Simulation summary

Compound; System; Method; Remark; Si 2p CLS vs. the average BE inside defect-free Si [eV]
Hf₀.₅Zr₀.₅O₂/SiO₂ on a (001)-oriented silicon substrate; "Si atom (bonded to 1 H at 1.45 Å and 3 O at 1.61 to 1.71 Å; bonded to the added H; 1.2 Å into the amorphous SiO2 from the SiO2/Hf0.5Zr0.5O2 interface nearest the channel's lower face) at interstitial H (charge -1; 2.2 Å into the amorphous SiO2 from the SiO2/Hf0.5Zr0.5O2 interface nearest the channel's lower face) in a stack"; r2SCAN ΔSCF on HSE06 geometries; "atoms' shifts narrowly missed their lab check; one small model of the interface; the frozen core made Si's shifts 12% too large in test molecules; includes this model's interface dipole"; 2.83
SiO2 on Si(001); "Si atom (bonded to 1 F at 1.58 Å and 3 O at 1.60 to 1.63 Å; bonded to the added F; 1.9 Å into the amorphous SiO2 from the interface) at a regular Si-Si bond with added 2 F (charge 0; 1.1 Å into the amorphous SiO2 from the interface) in a stack"; r2SCAN ΔSCF on HSE06 geometries; "atoms' shifts narrowly missed their lab check; one small model of the interface; atoms move off their sites; the frozen core made Si's shifts 12% too large in test molecules; includes this model's interface dipole"; 4.28